Computed values

wurtzite-type AlN with scandium substituted on 50% of the cation sites, (0001) epitaxial film, -2% biaxial strain, alloy modeled by one Al24Sc24N48 SQS, polarization reversal of 48 formula units along the lowest path found without constraints
functional: HSE06 on r²SCAN+rVV10 geometries
remark: not checked against measurements
barrier height for polarization switching: 55.0 meV per formula unit

Sc- and Ta-codoped o-HfO2 (Pca2₁), Sc at 3.12% and Ta at 3.12% of the cation sublattice, fully relaxed, one Hf30ScTaO64 SQS, uniform shift-across (SA) switching path through Pbcm, O passing through the cation planes
functional: r²SCAN+rVV10
remark: not checked against measurements
barrier height for polarization switching: 166.3 meV per formula unit
ΔE between final and initial polarization states, E_final − E_initial, with dopants kept on their original sites: -0.1 meV per formula unit
spontaneous polarization Ps (half the switched charge along c): 68.2 μC cm⁻²

wurtzite AlN with Si on 18.8% of the cation sites and compensating vacancies on 6.25% of the cation sites, stress-free, one quasi-random Al36Si9N48 cell, uniform polarization reversal through the layered hexagonal structure
functional: HSE06 on r²SCAN+rVV10 geometries
remark: not checked against measurements
barrier height for polarization switching: 228.7 meV per formula unit

polar orthorhombic (Pca21) HfO2 with Zr on 50% of the cation sites, with the dopants filling adjacent cation planes in turn, normal to the polar phase's b axis, stress-free, Hf16Zr16O64 cell, uniform polarization reversal with the polar and spacer layers swapping roles
functional: LDA
remark: not checked against measurements; another path to the same state is lower
barrier height for polarization switching: 145.2 meV per formula unit

wurtzite-type Al0.83Sc0.17N with gallium substituted on 16.7% of the cation sites, 0 GPa, one Al32Sc8Ga8N48 quasirandom supercell, spatially uniform +P to −P switching through P6_3/mmc
functional: HSE06 on r²SCAN+rVV10 geometries
remark: not checked against measurements
barrier height for polarization switching: 203.2 meV per formula unit

wurtzite-type Al0.67Sc0.33N with yttrium substituted on 8.33% of the cation sites, (0001) epitaxial film, -2% biaxial strain, alloy modeled by one Al28Sc16Y4N48 SQS, polarization reversal of 48 formula units along the lowest path found without constraints
functional: r²SCAN+rVV10
remark: not checked against measurements
barrier height for polarization switching: 73.7 meV per formula unit

wurtzite-type ZnO with magnesium substituted on 66.7% of the cation sites, biaxially strained (-2%) (0001) film, single Mg32Zn16O48 SQS, coherent polarization reversal through the layered hexagonal phase
functional: LDA
remark: not checked against measurements
barrier height for polarization switching: 272.2 meV per formula unit
ΔE between final and initial polarization states, E_final − E_initial, with dopants kept on their original sites: -0.3 meV per formula unit

wurtzite AlN with In on 33.3% of the cation sites, (0001) film at -2% biaxial strain, one quasi-random Al32In16N48 cell, lowest unconstrained path found for polarization reversal in 48 formula units
functional: PBEsol
remark: not checked against measurements
barrier height for polarization switching: 98.7 meV per formula unit

Gd- and Ta-codoped o-ZrO2 (Pca2₁), Gd at 3.12% and Ta at 3.12% of the cation sublattice, unstressed, one Zr30GdTaO64 SQS, uniform polarization inversion, polar → tetragonal → reversed polar
functional: r2SCAN
remark: not checked against measurements
barrier height for polarization switching: 37.0 meV per formula unit
ΔE between final and initial polarization states, E_final − E_initial, with dopants kept on their original sites: -2.4 meV per formula unit
spontaneous polarization Ps (half the switched charge along c): 51.1 μC cm⁻²

wurtzite GaN:Be (12.5% of cation sites) with compensating N vacancies (4.17% of N sites), stress-free, single Ga42Be6N46 special quasirandom structure, lowest-barrier path found without constraints for polarization reversal in 48 formula units
functional: PBEsol
remark: not checked against measurements
barrier height for polarization switching: 93.5 meV per formula unit

polar Pca2₁ phase of HfO2 with 18.8 cat.% Ti, stress-free, single Hf26Ti6O64 special quasirandom structure, lowest-barrier path found without constraints for polarization reversal in 32 formula units
functional: LDA
remark: not checked against measurements; the saddle is unconfirmed
barrier height for polarization switching: 72.7 meV per formula unit

polar orthorhombic (Pca21) ZrO2, (111) film at -2% biaxial strain, uniform polarization reversal through the tetragonal structure
functional: PBEsol
remark: not checked against measurements
barrier height for polarization switching: 33.0 meV per formula unit
spontaneous polarization Ps (half the switched charge along c): 58.6 μC cm⁻²